1. CH2CHOH on Mo(110): rev-vdW-DF2 (remark: this method missed its lab check on binding energies) harmonic free energy of adsorption at 10 Pa (200 °C) -0.55 eV, harmonic free energy of adsorption at 10 Pa (300 °C) -0.27 eV, harmonic free energy of adsorption at 10 Pa (400 °C) 0.01 eV